{"formula": "La3DyC8", "sg": "No. 123", "xc": "PBEsol, quasi-harmonic to first order", "mean linear thermal expansion from 300 to 1000 K by PBEsol [10⁻⁶/K]": 10.6, "mean linear thermal expansion at 300 K by PBEsol [10⁻⁶/K]": 9.6, "mean Grüneisen parameter at 300 K by PBEsol": 1.40, "thermal pressure coefficient at 300 K by PBEsol [MPa/K]": 2.88}
{"formula": "filled skutterudite SrRu4Sb12", "xc": "PBEsol, quasi-harmonic to first order", "mean linear thermal expansion from 300 to 1000 K by PBEsol [10⁻⁶/K]": 9.3, "mean linear thermal expansion at 300 K by PBEsol [10⁻⁶/K]": 8.8, "mean Grüneisen parameter at 300 K by PBEsol": 1.57, "thermal pressure coefficient at 300 K by PBEsol [MPa/K]": 2.67}
{"formula": "GdIr4B4", "sg": "No. 86", "xc": "PBEsol, quasi-harmonic to first order", "mean linear thermal expansion from 300 to 1000 K by PBEsol [10⁻⁶/K]": 6.4, "mean linear thermal expansion at 300 K by PBEsol [10⁻⁶/K]": 5.5, "mean Grüneisen parameter at 300 K by PBEsol": 1.54, "thermal pressure coefficient at 300 K by PBEsol [MPa/K]": 4.05}
{"formula": "Zr5SiSb3", "sg": "No. 193", "xc": "PBEsol, quasi-harmonic to first order", "mean linear thermal expansion from 300 to 1000 K by PBEsol [10⁻⁶/K]": 9.6, "mean linear thermal expansion at 300 K by PBEsol [10⁻⁶/K]": 9.1, "mean Grüneisen parameter at 300 K by PBEsol": 1.77, "thermal pressure coefficient at 300 K by PBEsol [MPa/K]": 3.40}
{"formula": "Yb3AuIn3Ge2", "sg": "No. 189", "xc": "PBEsol, quasi-harmonic to first order", "mean linear thermal expansion from 300 to 1000 K by PBEsol [10⁻⁶/K]": 17.6, "mean linear thermal expansion at 300 K by PBEsol [10⁻⁶/K]": 17.1, "mean Grüneisen parameter at 300 K by PBEsol": 1.80, "thermal pressure coefficient at 300 K by PBEsol [MPa/K]": 3.34}
{"formula": "YZn4Al4P8", "sg": "P3m1", "xc": "PBEsol, quasi-harmonic to first order", "mean linear thermal expansion from 300 to 1000 K by PBEsol [10⁻⁶/K]": 7.1, "mean linear thermal expansion at 300 K by PBEsol [10⁻⁶/K]": 6.1, "mean Grüneisen parameter at 300 K by PBEsol": 0.82, "thermal pressure coefficient at 300 K by PBEsol [MPa/K]": 1.50}
{"formula": "Nd3Bi7", "sg": "No. 65", "xc": "PBEsol, quasi-harmonic to first order", "mean linear thermal expansion from 300 to 1000 K by PBEsol [10⁻⁶/K]": 16.9, "mean linear thermal expansion at 300 K by PBEsol [10⁻⁶/K]": 16.7, "mean Grüneisen parameter at 300 K by PBEsol": 2.07}
{"formula": "Ho2CoGe6", "sg": "Amm2", "xc": "PBEsol, quasi-harmonic to first order", "mean linear thermal expansion from 300 to 1000 K by PBEsol [10⁻⁶/K]": 13.1, "mean linear thermal expansion at 300 K by PBEsol [10⁻⁶/K]": 12.6, "mean Grüneisen parameter at 300 K by PBEsol": 1.63, "thermal pressure coefficient at 300 K by PBEsol [MPa/K]": 3.53}
{"formula": "TbBi", "sg": "No. 225", "xc": "PBEsol, quasi-harmonic to first order", "mean linear thermal expansion from 300 to 1000 K by PBEsol [10⁻⁶/K]": 11.1, "mean linear thermal expansion at 300 K by PBEsol [10⁻⁶/K]": 11.0, "mean Grüneisen parameter at 300 K by PBEsol": 1.47, "thermal pressure coefficient at 300 K by PBEsol [MPa/K]": 1.96, "expt.": "linear thermal expansion coefficient 9.8 10⁻⁶/K (300 K)"}
{"formula": "Mg2Rh5GeB2", "sg": "No. 127", "xc": "PBEsol, quasi-harmonic to first order", "mean linear thermal expansion from 300 to 1000 K by PBEsol [10⁻⁶/K]": 10.3, "mean linear thermal expansion at 300 K by PBEsol [10⁻⁶/K]": 9.3, "mean Grüneisen parameter at 300 K by PBEsol": 1.99, "thermal pressure coefficient at 300 K by PBEsol [MPa/K]": 5.73}
{"formula": "Nb3AuZn", "sg": "P213", "xc": "PBEsol, quasi-harmonic to first order", "mean linear thermal expansion from 300 to 1000 K by PBEsol [10⁻⁶/K]": 8.6, "mean linear thermal expansion at 300 K by PBEsol [10⁻⁶/K]": 8.2, "mean Grüneisen parameter at 300 K by PBEsol": 1.88, "thermal pressure coefficient at 300 K by PBEsol [MPa/K]": 4.58}
{"formula": "inverse perovskite Nd3PbN", "xc": "PBEsol, quasi-harmonic to first order", "mean linear thermal expansion from 300 to 1000 K by PBEsol [10⁻⁶/K]": 9.9, "mean linear thermal expansion at 300 K by PBEsol [10⁻⁶/K]": 9.2, "mean Grüneisen parameter at 300 K by PBEsol": 1.41, "thermal pressure coefficient at 300 K by PBEsol [MPa/K]": 2.27}